compound; space group; method; computed onset–gap separation (E_onset − E_gap) [eV]; photon energy hν at the 10 per micron onset of direct absorption [eV]; α_dir(589 nm) [per μm]; limiting efficiency of a 0.5-micrometre-thick solar cell based on the direct absorption spectrum [%]
C6H8N2O2; P21/c; r2SCAN+rVV10 shifted to the HSE06 gap; 0.11; 3.20; 0.00; 2.7
La2TiP2N6; R-3m; r2SCAN shifted to the HSE06 gap; 0.62; 3.27; 0.00; 9.2
C6H18FeHgN4Sb2Se5; P-1; r2SCAN+rVV10 shifted to the HSE06 gap; 0.25; 2.97; 0.00; 12.3
C40H28CuN2O6; P-1; r2SCAN+rVV10 shifted to the HSE06 gap; 0.25; 2.70; 0.00; 11.8
Cs2HgSb4S8; P-1; r2SCAN+rVV10 shifted to the HSE06 gap; 0.18; 3.10; 0.00; 8.7
BiInSeS2; P21/m; r2SCAN shifted to the HSE06 gap + spin-orbit coupling; 0.08; 1.90; 21; 29.3
Tl2US2Br4; C2/m; r2SCAN+rVV10 shifted to the HSE06 gap; 0.27; 2.86; 0.00; 8.5
Ba4In2Te2Se5; P4/mbm; r2SCAN+rVV10 shifted to the HSE06 gap; 0.29; 3.20; 0.00; 5.4
Ba2HgAsP; Cmc21; r2SCAN+rVV10 shifted to the HSE06 gap; 0.24; 1.86; 15; 20.7
Ag6V2O5(AsO4)2; C2/c; r2SCAN shifted to the HSE06 gap; 0.12; 3.33; 0.00; 7.5
Rb2Zn2AsP; P-6m2; r2SCAN+rVV10 shifted to the HSE06 gap; 0.06; 2.32; 6.3; 29.6
NaSnSbTe3; P3m1; r2SCAN+rVV10 shifted to the HSE06 gap; 0.20; 1.24; 71; 22.2